Simulation summary

[TASK] LiCo₂GaO₄ (space group I4̄2m, tetragonal) (remark: not the ground state): conduction-band effective mass = 1.59 m₀
[DFT (PBEsol)] Hf₃NbBi₂P₂ (space group P3m1, trigonal), constrained to the Hf₃ZrBi₂P₂ lattice: softest optical mode frequency at q = 0 (negative if unstable) = 67.25 cm⁻¹
[DFT (PBEsol)] Au2As (space group Fm-3m): enthalpy of formation = 0.17 eV atom⁻¹
[r2SCAN meta-GGA] ZrNbV₄ (space group F4̄3m, cubic): softest optical mode frequency at q = 0 (negative if unstable) = 154.2 cm⁻¹
[r2SCAN meta-GGA] B₄NP₂As (space group Pmm2, orthorhombic): volume per atom = 10.6 Å³/atom
[LDA (VWN)] RuPtGa₂ (space group P4/mmm, tetragonal): near-Fermi-level density of states (DOS, window half-width ≈ 0.2 eV) = 0.304 states/eV per atom
[TASK] RaSnF6 (space group R-3): conduction-band effective mass = 0.77 m₀
[DFT-LDA] Sn2SSeTe2 (space group P3m1): volume per atom = 25.9 Å³/atom
[r²SCAN+D3(BJ)] Sb₂Se₂Te (space group R3m, rhombohedral): theoretical bandgap = 0.53 eV
[r2SCAN meta-GGA] zinc-blende magnesium telluride, [001]–[110] shear strain: +2.25%: mean NN distance = 2.792 angstrom, shortest Te nearest-neighbour distance = 2.792 angstrom, longest Te bond length in the first coordination shell = 2.808 angstrom
[r2SCAN meta-GGA] Zn2SeTe (space group R-3m), on the lattice of Sn2SeTe: theoretical bandgap = 0.00 eV; vs experiment: unstrained ZnSe0.5Te0.5 (alloy, F-43m): band gap 2.12 eV
[r2SCAN meta-GGA] ordered Ti₁.₅Hf₀.₅In (space group P4/mmm, tetragonal): crystallographic density Dx = 7.870 g/cm3, mean NN distance = 3.000 angstrom, lattice parameter a = 3.010 angstrom, lattice parameter c = 12.85 angstrom, ⟨d⟩ from the Hf site to its 8 NNs = 3.013 angstrom
[r²SCAN+SOC] LuCoIrGe₂ (space group I4̄m2, tetragonal), (001) biaxial strain, ε = +1.5%: volume per atom = 16.5 Å³/atom
[HSE06 hybrid DFT] TaMoVCrC2 (space group P4mm), -2% uniaxial strain along [110]: near-Fermi-level density of states (DOS, window half-width ≈ 0.2 eV) = 0.414 states/eV per atom, strain energy per atom = 9.040 meV atom⁻¹, σ_uniaxial (tensile > 0) = -13.29 GPa
[r2SCAN meta-GGA] Mg3HgS4 (space group P-43m), at 2 GPa (remark: without LO-TO splitting): top zone-centre optical mode = 368 cm⁻¹
[PET-OMAD-S (machine-learned potential)] LaPtGa₃ (space group I4mm, tetragonal): G_VRH = 29.63 GPa, Young's modulus (Voigt–Reuss–Hill average) = 80.16 GPa, elastic constant C11 = 119.9 GPa, elastic constant C12 = 67.50 GPa, elastic constant C13 = 75.57 GPa, elastic constant C33 = 145.9 GPa
[DFT-LDA] ScRhAu₄ (space group C2/m, monoclinic): enthalpy of formation = -0.42 eV atom⁻¹
[HSE06 hybrid DFT] Mg5CdO6 (space group P4/mmm), on the lattice of Mg5ZnO6: theoretical direct band gap = 5.268 eV
[r2SCAN meta-GGA] ordered Cd₀.₈Hg₀.₂Se₀.₄Te₀.₆ (space group R3m, rhombohedral): softest optical mode frequency at q = 0 (negative if unstable) = 17.69 cm⁻¹, isotropic average of the lattice thermal conductivity tensor at 300 K = 1.652 W m⁻¹ K⁻¹, lattice contribution to the thermal conductivity normal to the c axis at 300 K = 1.859 W m⁻¹ K⁻¹, mean phonon thermal conductivity κph at 300 K, excluding phonon-isotope scattering = 1.665 W m⁻¹ K⁻¹
[DFT-LDA] niobium disilicide (space group Cmcm, orthorhombic), (001) biaxial strain, ε = +2.4%: near-Fermi-level density of states (DOS, window half-width ≈ 0.2 eV) = 0.443 states/eV per atom
[HSE06 hybrid DFT] ordered LiIn₀.₅Al₀.₅Se₀.₅S₁.₅ (space group Cm, monoclinic): crystallographic density Dx = 3.147 g/cm3, mean NN distance = 2.348 angstrom, lattice parameter a = 7.799 angstrom, lattice parameter b = 7.704 angstrom, lattice parameter c = 6.978 angstrom, angle β between the conventional lattice vectors a and c = 123.6 degrees
[r²SCAN+rVV10] Hf₂PdTe₃Se₃ (space group R3, rhombohedral) (remark: without LO-TO splitting): top zone-centre optical mode = 213 cm⁻¹
[DFT-LDA] BaSrPdAg (space group F-43m): enthalpy of formation = -0.34 eV atom⁻¹
[PET-OMAD-S (machine-learned potential)] Mg6In2N (space group Fm-3m): volume per atom = 19.1 Å³/atom